Simulation summary

amorphous InGaZnO4, In atom (bonded to 5 O; 2.30 Å from the defect) at an O vacancy holding two H (charge +2; as one H on metal and a hydroxyl; the missing O was bonded to 3 In; nearest metals In at 2.0 Å, In at 2.1 Å, In at 2.3 Å, Zn at 3.1 Å and In at 3.2 Å) by r2SCAN (remark: not checked against measurements; a learned potential made the glass; without the cell's charged background, about 0.2 eV higher per unit of positive charge; with the core hole its sign may differ) -> ΔEB(In 1s, initial state) with respect to the pristine-film In average 0.14 eV, initial-state indium 1s core-electron binding energy minus that of the same atom without the defect 0.67 eV